## antipolar o-HfO2 (Pbca) with 3.12% Ca cation substitution compensated by 1.56% vacancies on the O sublattice, coherent with the (001) plane of the polar phase at +2% biaxial strain, in its own most stable orientation, one SQS supercell (Hf31CaO63)
r2SCAN+rVV10 results
CN_eff(Ca): 6.0
d_mean(Ca), bond length: 2.324 Å
CN_eff(Hf): 6.7
d_mean(Hf), bond length: 2.141 Å
CN_eff(O): 3.4
d_mean(O), bond length: 2.141 Å

## polar orthorhombic (Pca21) ZrO2 with Ca on 3.12% of the cation sites and compensating vacancies on 1.56% of the O sites, (001) film at 0% biaxial strain, one quasi-random Zr31CaO63 cell
r2SCAN+rVV10 results
CN_eff(Ca): 6.0
d_mean(Ca), bond length: 2.301 Å
CN_eff(Zr): 6.7
d_mean(Zr), bond length: 2.143 Å
CN_eff(O): 3.4
d_mean(O), bond length: 2.144 Å

## anatase polymorph of TiO2 with substitution of 1 Ti by Ca and 2 O by F in every 8 formula units, space group P-42m, lowest-energy configuration sampled, fully relaxed at zero pressure
r2SCAN+rVV10 results
remark: not checked against measurements
CN_eff(Ca): 6
largest deviation of Ca from its ideal lattice site: 0.00 Å
largest deviation of O from its ideal lattice site: 0.55 Å
largest deviation of F from its ideal lattice site: 0.74 Å

## MgO in the rock-salt structure with Ca occupying 1 of the 16 Mg sites in the cell, stress-free, space group Im-3m
r2SCAN+rVV10 results
remark: not checked against measurements
CN_eff(Ca): 6
largest deviation of Ca from its ideal lattice site: 0.00 Å
largest deviation of O from its ideal lattice site: 0.10 Å

## (110) superlattice composed of the perovskites SrTiO3 and CaZrO3, 1 and 1 cation planes in turn, stress-free, space group Ccc2
r2SCAN+rVV10 results
remark: not checked against measurements
CN_eff(Ca): 6.1
largest deviation of Ca from its ideal lattice site: 0.59 Å
average bond length at the Zr sites: 2.084 Å
minimum Zr bond distance d_min: 2.039 Å
CN_eff(Zr): 5.9
largest deviation of Zr from its ideal lattice site: 0.12 Å

## polar orthorhombic (Pca21) HfO2 with Ca on 3.12% of the cation sites, compensating vacancies on 1.56% of the O sites and uncompensated vacancies on 1.56% of the O sites, stress-free, one quasi-random Hf31CaO62 cell
r2SCAN+rVV10 results
CN_eff(Ca): 5.9
d_mean(Ca), bond length: 2.289 Å
CN_eff(Hf): 6.6
d_mean(Hf), bond length: 2.127 Å
CN_eff(O): 3.4
d_mean(O), bond length: 2.129 Å

## calcium-doped tetragonal Hf0.5Zr0.5O2 (space group P42/nmc) with Ca on 3.12% of its cation sites and compensating vacancies on 1.56% of its O sites, coherent with the (111) plane of the polar phase at 0% biaxial strain, in its own most stable orientation, one SQS supercell (Zr16Hf15CaO63)
r2SCAN+rVV10 results
CN_eff(Ca): 6.7
d_mean(Ca), bond length: 2.319 Å
CN_eff(Hf): 6.5
d_mean(Hf), bond length: 2.133 Å
CN_eff(Zr): 6.7
d_mean(Zr), bond length: 2.155 Å

## perovskite BaZrO3 with 4 Ca for Ba in 8 formula units, one quasi-random cell, stress-free, space group Pm
r2SCAN+rVV10 results
remark: not checked against measurements
CN_eff(Ca): 6.3
largest deviation of Ca from its ideal lattice site: 0.39 Å
average bond length at the Zr sites: 2.101 Å
minimum Zr bond distance d_min: 2.057 Å
CN_eff(Zr): 6
largest deviation of Zr from its ideal lattice site: 0.11 Å